DFT results

LaPt4Zn [F-43m], neutral La vacancy, 24-atom cell | GAM | D(E) averaged from about 0.4 eV below to about 0.4 eV above EF: 0.652 states/eV per atom